First-principles data

When AlSb (F-43m) is measured, the formation enthalpy is -50.2 kJ/mol. When AlSb (R$\bar{3}$m) is calculated with MACE-MPA-0 (machine-learned potential) (remark: doubtful: it includes the strain energy of another functional's geometry), the ΔE$_{f}$ is 0.20 eV per atom.
In experiments on Li2HfO3 (monoclinic, C2/c), the formation enthalpy is -1774 kJ/mol, or -3.0644 eV/atom (298 K). We ran LDA on Li$_{2}$HfO$_{3}$ (C2/m) and found that its ΔE$_{f}$ is -3.14 eV per atom.
We ran RPBE on ZrTi2N3 (I4/mmm) (remark: doubtful: it includes the strain energy of another functional's geometry) and found that its ΔE$_{f}$ is -1.50 eV per atom.
When ordered In$_{0.5}$Al$_{0.5}$S$_{0.5}$Te$_{0.5}$ (C2) is calculated with PBE, the ΔE$_{f}$ is -0.37 eV per atom.
When InGaO$_{3}$ (R3c) is calculated with PBE (remark: doubtful: it includes the strain energy of another functional's geometry), the ΔE$_{f}$ is -1.64 eV per atom.
When ordered Hg$_{0.5}$Zn$_{0.5}$SO$_{4}$ (Pm) is calculated with PBEsol, the ΔE$_{f}$ is -1.28 eV per atom.
We ran PBEsol on ordered In$_{0.5}$Ga$_{0.5}$As (Pmc2$_{1}$) and found that its ΔE$_{f}$ is -0.24 eV per atom.
When ordered BiSbS$_{0.5}$Te$_{2.5}$ (Cm) is calculated with r2SCAN (remark: doubtful: it includes the strain energy of another functional's geometry), the ΔE$_{f}$ is -0.18 eV per atom.